Calculated properties

| compound | symmetry | system | method | remark | result |
|---|---|---|---|---|---|
| tetragonal ordered MgSn0.5Si0.5N2 | I-4, #82 | neutral tin antisite on the silicon site (SnSi), periodic cell with 40 atoms | GGA-PBEsol | - | calculated maximum bandgap in the neighbourhood of the Fermi energy 1.884 eV; calculated energy separation between the highest filled and lowest empty states 1.884 eV |
| AgCrSe2 | R3m | Pb substituting for Ag, under +1% of biaxial strain in the (0001) plane, 1 in 7 | GGA-PBE | - | average distance from the impurity site to the 5 nearest atoms 2.986 Å; lattice volume change on a per-atom basis 3.073 % |
| L10 NiCu | P4/mmm, #123 | (110) surface plane, 14.0 Å slab | r2SCAN meta-GGA | doubtful: it includes the strain energy of another functional's geometry | surface energy σ 2.16 J m⁻² |
| trigonal Hf2VN3 | P-3m1, #164 | zirconium substituting for hafnium (Zr(Hf)) (site 1 of 2), 8.33% Zr substitution | r2SCAN meta-GGA | - | a 3.146 Å; c lattice constant 14.94 Å; average distance from the impurity site to the 6 nearest atoms 2.256 Å; lattice volume change on a per-atom basis 0.142 % |